Calculations on Cu₂SrO₂ in I4₁/amd, no. 141 (under uniaxial strain of -2% in the [001] direction) with GGA-PBEsol yield an energy difference ΔE with respect to the unstrained lattice of 2.665 meV atom⁻¹ and a uniaxial stress σ (positive in tension) of -2.986 GPa. With HISS+SOC, we obtain for Al₃W₃Nb₂TaTi₃ in Imm2, no. 44 ((001) plane strained biaxially by +1%) an energy difference ΔE with respect to the unstrained lattice of 2.579 meV atom⁻¹ and a half-trace of the in-plane stress tensor (compression negative) of 2.531 GPa. Calculations on Zn₂Mg₃S₃Se₂ in R3m, no. 160 (under uniaxial strain of -2.25% in the [1-100] direction) with r²SCAN yield an energy difference ΔE with respect to the unstrained lattice of 2.421 meV atom⁻¹ and a uniaxial stress σ (positive in tension) of -1.480 GPa. With r²SCAN, we obtain for half-Heusler PdScSb ((001) plane strained biaxially by +1%) an energy difference ΔE with respect to the unstrained lattice of 2.045 meV atom⁻¹ and a half-trace of the in-plane stress tensor (compression negative) of 1.560 GPa.